According to LAK + Boltzmann transport with a constant mean free path, Li2AuIn (F-43m) (r2SCAN structure) (remark: the same calculation in r2SCAN missed its lab check) has an ordinary low-field Hall coefficient RH at 295 K (negative for electrons) of 0.634 ×10⁻¹⁰ m³/C.
At the r2SCAN+rVV10 level, a free-standing (111) film of 5 cation layers cut from polar orthorhombic (Pca21) HfO2 (polar axis c, with 1 HCl taken up on each face per 45 Å² cell) (remark: not checked against measurements) shows a relative polar displacement (film center/bulk, along P_bulk) of 73 %, a magnitude of the cation off-centring relative to the anions, parallel to the surface, at the centre of the film of 0.212 Å and a cation off-centering with respect to the anion sublattice in the middle of the film, toward the positive face of 0.066 Å.